## tetragonal NaTaN₂ (110) surface (space group I-42d), 15.0 Å thick film
DFT (r2SCAN) results
theoretical VBM–CBM gap: 1.27 eV